Simulation summary

[r²SCAN] Al3CoCu2Hf2Zr in Amm2, (010) surface, 5.6 Å slab: E_vac − E_F = 3.43 eV
[GGA-PBEsol] scandium carbide Sc3C in R-3m, (11-20) surface, 9.8 Å slab: E_vac − E_F = 3.09 eV
[HSE] niobium molybdenum silicide NbMoSi in Pnma, (001) surface, 8.0 Å slab: E_vac − E_F = 4.54 eV
[HSEsol] Y3Rh2Sn intermetallic, (101) surface slab, approximately 10 Å thick, indexed in the ordered unit cell, with Ir on the outermost Rh sites: E_vac − E_F = 3.22 eV
[SG4] MgLa2 intermetallic in P4/mmm, (110) surface, 10.6 Å slab: E_vac − E_F = 2.98 eV
[r²SCAN+D3(BJ)-ATM] MoZn3 in P63/mmc, (0001) surface, 15.5 Å film: E_vac − E_F = 4.53 eV
[TM] hafnium zirconium niobium nitride HfZr2NbN4 in R3m, (11-20) surface, 6.4 Å slab: E_vac − E_F = 3.15 eV
[DFT-LDA] BCaCo2P in I4mm, (100) surface, 5.4 Å slab: E_vac − E_F = 4.25 eV